DFT results

Formula, Space group, Case, Method, Result, experiment
Sc4Ag2HgAl, No. 166, on the lattice of Sc4Ag2ZnAl, DFT-r2SCAN, C33 189.2 GPa; C44 33.25 GPa; isotropic Poisson ratio (VRH) 0.339; isotropic aggregate V_P 4.760 km/s; aggregate shear-wave velocity V_S 2.350 km/s; elastic-constant Debye temperature T_D 291.4 K, -
UIr3B2, No. 191, "+1.5% uniaxial strain along [0001], other dimensions held", OFR2, calculated bandgap energy 0.00 eV, "unstrained UIr3B2 (phase not stated): band gap = 0 eV (a metal, no gap)"
NbWGe2Si2, No. 12, "+1.6% biaxial strain in the (001) plane, other dimensions held", DFT-r2SCAN, mean nearest-neighbour (NN) spacing 2.692 Å; shortest Nb–neighbor distance in the first coordination shell 2.743 Å; longest Nb–neighbour distance in the first coordination sphere 2.764 Å, -
Pb2Cd4Se3Te3, No. 8, at 3 GPa, DFT-HSE06, calculated bandgap energy 1.44 eV, -
Cu2SrSe2, No. 164, -, DFT-HSE06, calculated bandgap energy 1.66 eV, -
AgCuAl2S4, I-42m, at 15 GPa, DFT-PBEsol, hole effective mass (harmonic mean over directions) 0.533 m_e, -
Zr5Ru4In, No. 123, +2.4% uniaxial strain along [100], DFT-HSE06, calculated bandgap energy 0.00 eV, -
Ni3GeTe2, No. 194, -, rev-vdW-DF2, volume per atom 18.2 Å3/atom, -